Cs2CoMnSe4 [C2/c] by r2SCAN+rVV10 => E_hull 17 meV/atom
YRh2Sn [P63/mmc] by r²SCAN => E_hull 39 meV/atom